Calculated properties

crystal	symmetry	system	measured	theory	remark	result
CuSnAlAs2	Pmmm	-	-	r²SCAN	without LO-TO splitting	ω_max(Γ) 312 cm⁻¹
Co2Cu3Al3	P-6m2	-	-	PBE	-	volume per atom 13.2 Å^3/atom
TiO2	Fd-3m	-	TiO2 (anatase, I41/amd): band gap 3.2 eV (bulk value)	HSE06	-	theoretical band gap 4.83 eV
ordered Cd0.25Hg0.25Zn0.5S	P3m1	-3% biaxial strain in the (0001) plane, other dimensions held	-	MACE-MPA-0 (machine-learned potential)	-	energy relative to the unstrained structure 17.98 meV per atom; mean in-plane normal stress in the tension-positive convention -4.422 GPa